Simulation summary

Compound, Functional, Remark, Result
"Fm-3m PbSe(100) on P63/m AcCl3(11-20), fit 2", r²SCAN+rVV10, -, work of separation 0.192 J/m²; shortest distance across 3.38 Å; interface dipole -0.00757 eV
I4/mmm Sm2O2Te(103) on F-43m AlSb(110), r²SCAN+rVV10, -, work of separation 0.908 J/m²; shortest distance across 1.82 Å; interface dipole -1.63 eV
nickel monosilicide (001)/disilicon dinitride oxide (110) stack, r²SCAN+rVV10, this method failed a lab check: work of separation, work of separation 2.28 J/m²
RbNdS2 (0001)/molybdenum diselenide (0001) stack, r²SCAN+rVV10, -, work of separation 0.207 J/m²; shortest distance across 3.47 Å; interface dipole -1.80 eV
P42/mnm MgF2(100) on P4/nmm PrSF(001), r²SCAN+rVV10, -, work of separation 0.498 J/m²; shortest distance across 2.38 Å; interface dipole -0.0417 eV
dinickel germanide (101)/bcc tungsten (111) stack, r²SCAN+rVV10, -, work of separation 4.57 J/m²; shortest distance across 2.46 Å; contact potential 0.568 eV
YPt3 (100)/barium zirconate (100) stack, r²SCAN+rVV10, this method failed a lab check: work of separation, work of separation 2.28 J/m²
vanadium monoboride (001)/AuSn (10-10) stack, r²SCAN+rVV10, -, work of separation 2.45 J/m²; shortest distance across 2.14 Å; contact potential -0.308 eV
bismuth (0001)/dimolybdenum nitride (001), r²SCAN+rVV10, -, work of separation 1.21 J/m²; contact angle 0 degrees; spacing 2.44 Å
sodium (100)/tantalum hemicarbide (01-11) stack, r²SCAN+rVV10, -, work of separation 1.01 J/m²; shortest distance across 2.47 Å; contact potential -1.89 eV
indium (001)/hafnium monosilicide (210) stack, r²SCAN+rVV10, -, work of separation 1.47 J/m²; shortest distance across 2.71 Å; contact potential -0.113 eV
Al2Ge2O7 (11-1)/SrP (10-10) stack, r²SCAN+rVV10, -, work of separation 1.14 J/m²; shortest distance across 2.39 Å; interface dipole 1.59 eV
indium disilicate (110)/monoclinic zirconia (110) stack, r²SCAN+rVV10, -, work of separation 1.82 J/m²; shortest distance across 2.09 Å; interface dipole 1.13 eV
germanium monosulfide (100)/silver indium sulfide (110) stack, r²SCAN+rVV10, -, work of separation 0.358 J/m²; shortest distance across 2.56 Å; interface dipole -0.558 eV
"Sr3P4 (010)/Ba2ZrO4 (001) stack, fit 2", r²SCAN+rVV10, -, work of separation 0.549 J/m²; shortest distance across 2.46 Å; interface dipole 0.809 eV
P-3m1 HfS2(0001) on I41/amd CaCrO4(100), r²SCAN+rVV10, -, work of separation 0.286 J/m²; shortest distance across 2.95 Å; interface dipole -0.197 eV